{"compound": "SrGeCl6", "space_group": "R-3m", "method": "PBEsol", "elastic constant C44 [GPa]": 8.56}
{"compound": "Ni2Se3", "space_group": "R-3", "system": "-1% biaxial strain in the (0001) plane", "method": "optB86b-vdW", "density of states within about 0.2 eV of the Fermi level [states/eV per atom]": 0.613}
{"compound": "Cd3Pd4", "space_group": "R-3, #148", "system": "on the lattice of Pd4In3", "method": "PBEsol+DMFT", "largest lasting moment of a d shell in the paramagnet [μB]": 0.012, "largest instantaneous moment of a d shell [μB]": 0.497, "mass enhancement of the quasiparticles": 1.001}
{"compound": "monoclinic CaGe2O5", "method": "GLLB-SC", "hole mass (harmonic mean over directions) [m_e]": 3.000}
{"compound": "ScAl5As5Se", "space_group": "P1", "method": "PBEsol", "density of states within about 0.4 eV of the Fermi level [states/eV per atom]": 0.205}
{"compound": "orthorhombic perovskite O3ScV", "method": "HSE06", "net magnetic moment [μB/atom]": 0.40}
{"compound": "CaMnCl5", "space_group": "C2/c", "method": "r2SCAN", "density of states within about 0.4 eV of the Fermi level [states/eV per atom]": 0.182, "spin polarisation near the Fermi level [%]": 99.99, "largest spin moment on one atom [μB]": 3.769}
{"compound": "NbSn4", "space_group": "I-42m, #121", "system": "on the lattice of VSn4", "method": "r2SCAN", "density of states within about 0.4 eV of the Fermi level [states/eV per atom]": 0.644}
{"compound": "S2Se2SnW", "space_group": "P-3m1, #164", "method": "LDA", "remark": "doubtful: it includes the strain energy of another functional's geometry", "formation energy [eV/atom]": -0.36}
{"compound": "Au6BiPb", "space_group": "Pmm2, #25", "system": "on the lattice of Au6GaBi", "method": "PBEsol", "computed band gap [eV]": 0.00}
{"compound": "ClGeH3", "space_group": "Cmc21, #36", "system": "on the lattice of SiH3Cl", "method": "HSE06+BSE", "binding energy of the lowest direct exciton [eV]": 1.526, "energy of the lowest bright exciton [eV]": 4.731, "refractive index at 589 nm with excitons": 1.789}
{"compound": "Al4NbRu5", "space_group": "P4/mmm, #123", "method": "LDA", "density of states within about 0.2 eV of the Fermi level [states/eV per atom]": 0.625}
{"compound": "AgSSeY", "space_group": "P21, #4", "system": "at 8 GPa", "method": "PBEsol", "computed band gap [eV]": 0.75}
{"compound": "AgAl2AuS4", "space_group": "P2221, #17", "method": "PBEsol", "density [g/cm³]": 4.924, "mean distance to the nearest neighbour [Å]": 2.315, "lattice constant a [Å]": 5.579, "lattice constant b [Å]": 10.53, "lattice constant c [Å]": 5.593, "mean distance from the Al site to its 4 nearest neighbours [Å]": 2.264}
{"compound": "N3Zr4", "space_group": "Cmmm, #65", "system": "+1.2% biaxial strain in the (001) plane", "method": "PBEsol", "volume [Å³/atom]": 13.7}
{"compound": "Li4O5U", "space_group": "I4/m, #87", "system": "+2.25% biaxial strain in the (001) plane", "method": "r2SCAN", "static dielectric constant": 17.3}
{"compound": "CoFeMn8Ti10", "space_group": "I4/mmm, #139", "method": "r2SCAN", "remark": "doubtful: the cells may be in different spin or electronic states, so their differences needn't come from the stated change", "density of states within about 0.4 eV of the Fermi level [states/eV per atom]": 1.054}
{"compound": "CrMo2O8", "space_group": "P-3m1, #164", "system": "on the lattice of WMo2O8", "method": "rev-vdW-DF2", "density of states within about 0.4 eV of the Fermi level [states/eV per atom]": 0.301, "spin polarisation near the Fermi level [%]": 99.82, "largest spin moment on one atom [μB]": 1.833}
{"compound": "C6H8N3O5Re", "space_group": "P-1, #2", "method": "r²SCAN+rVV10", "remark": "doubtful: it includes the strain energy of another functional's geometry", "formation energy [eV/atom]": -0.60}
{"compound": "ordered Zr0.5Ti0.5Co", "space_group": "Fm-3m, #225", "method": "PET-OMat-S (machine-learned potential)", "volume [Å³/atom]": 14.8}
{"compound": "Ga7P2As3Sb2", "space_group": "R3m", "method": "PET-MAD-S 1.6+D3(BJ) (machine-learned potential)", "volume [Å³/atom]": 23.3}
{"compound": "CrLaS3", "space_group": "R-3, #148", "method": "r2SCAN", "volume [Å³/atom]": 20.3}
{"compound": "BaGeNa2SSe3", "space_group": "Cm, #8", "system": "+2% biaxial strain in the (001) plane", "method": "GLLB-SC", "mean electron effective mass [m_e]": 0.56}
{"compound": "Cr2Ru", "space_group": "Fd-3m, #227", "method": "RPA@r²SCAN", "formation energy [eV/atom]": 0.06}